{"compound": "AgCuHgSnSe4", "space_group": "#82", "system": "lattice parameters set to AgCuHgGeSe4 values", "method": "r²SCAN", "average nearest-neighbor distance ⟨d_NN⟩ [Å]": 2.442, "average of the 4 shortest interatomic distances from the Sn site [Å]": 2.544}
{"compound": "MgCdMo2N4", "space_group": "#164", "method": "HSE", "remark": "doubtful", "calculated E_g^dir [eV]": 1.790}
{"compound": "Ca3SeC3", "space_group": "#65", "system": "[010] axis strained uniaxially by +1.5%", "method": "HSE", "calculated E_g^dir [eV]": 1.066, "energy difference ΔE with respect to the unstrained lattice [meV per atom]": 2.391, "uniaxial tensile stress (negative in compression) [GPa]": 2.399}
{"compound": "CaVZnF6", "space_group": "#149", "method": "HSE", "remark": "without LO-TO splitting", "top zone-centre optical mode [cm-1]": 443}
{"compound": "V3SnC2", "space_group": "#194", "method": "GGA-PBEsol", "bulk resistivity at room temperature [uOhm cm]": 34}
{"compound": "B4PAsSb2", "space_group": "#121", "system": "under biaxial strain of -1.5% in the (001) plane", "method": "r²SCAN", "lattice parameter along the a axis [Å]": 4.872, "length of lattice vector c [Å]": 10.05, "volumetric mass density [g/cm³]": 5.466, "average nearest-neighbor distance ⟨d_NN⟩ [Å]": 2.061, "shortest Sb nearest-neighbour distance [Å]": 2.219, "distance from antimony to the furthest atom in its first coordination sphere [Å]": 2.219}
{"compound": "ordered TiGe0.5Si1.5", "space_group": "#123", "method": "BEEF-vdW", "density of states within about 0.4 eV of the Fermi energy [states/eV per atom]": 0.798}
{"compound": "ZrTiBr8", "space_group": "P2", "system": "on the lattice of HfZrBr8", "method": "HSE06+D3", "calculated band gap E_g [eV]": 3.1}
{"compound": "Ba2ZnP2", "space_group": "#72", "method": "PET-MAD-S 1.6+D3(BJ) (machine-learned potential)", "mean atomic volume [Å³/atom]": 28}
{"compound": "HfIr2Cu", "space_group": "#123", "method": "rev-vdW-DF2", "mean atomic volume [Å³/atom]": 15}
{"compound": "AgCNS", "space_group": "#160", "system": "[1-100] axis strained uniaxially by +0.5%", "method": "HLE17", "calculated E_g^dir [eV]": 4.118}
{"compound": "ordered Ta0.5Nb0.5Pd", "space_group": "#123", "method": "r²SCAN+D3(BJ)-ATM+SOC", "density of states within about 0.4 eV of the Fermi energy [states/eV per atom]": 0.695, "mixing energy relative to NbPd and TaPd in the P4/mmm structure [meV per atom]": -2.598}
{"compound": "BaSrMg4Au2Ag2", "space_group": "#38", "method": "r²SCAN+SOC", "mean atomic volume [Å³/atom]": 25}
{"compound": "TiZn", "space_group": "P4/mmm", "method": "HSE", "mean atomic volume [Å³/atom]": 15}
{"compound": "Sc2YN3", "space_group": "#63", "method": "r²SCAN", "effective mass of electrons [m_e]": 0.23}
{"compound": "Ga2MoWO8F2", "space_group": "#115", "method": "GGA-PBEsol", "mean atomic volume [Å³/atom]": 13}
{"compound": "KAlS2", "space_group": "#166", "method": "r²SCAN", "effective mass of electrons [m_e]": 0.41}
{"compound": "K2NbO3F", "space_group": "I4mm", "method": "TPSS", "calculated E_g^dir [eV]": 2.555}
{"compound": "Ag4Si", "space_group": "#65", "method": "optPBE-vdW", "ΔH_f [eV/atom]": 0.2}
{"compound": "SbGa3Se4TeS", "space_group": "Cm", "method": "GGA-PBEsol", "remark": "doubtful", "harmonic mean of the directional hole effective masses [m_e]": 1.038}
{"compound": "ZnSiSbAs", "space_group": "#24", "method": "GGA-PBEsol", "harmonic mean of the directional hole effective masses [m_e]": 0.092, "polycrystalline shear modulus in the Voigt-Reuss-Hill approximation [GPa]": 36.66, "Hill-averaged Young's modulus [GPa]": 92.38, "ω_max(Γ) of the simulation cell [cm-1]": 360.2, "mixing energy relative to ZnSiAs2 and ZnSiSb2 in the I-42d structure [meV per atom]": 31.37, "ν (Hill average)": 0.260}
{"compound": "Hf2Si (dihafnium silicide)", "space_group": "#140", "method": "optB88-vdW", "calculated band gap E_g [eV]": 0.0}
{"compound": "RuCd2", "space_group": "I4/mcm", "method": "r²SCAN+D3(BJ)", "density of states within about 0.4 eV of the Fermi energy [states/eV per atom]": 0.589}
{"compound": "CuYTe2", "space_group": "I-42d", "method": "HISS", "calculated E_g^dir [eV]": 2.482}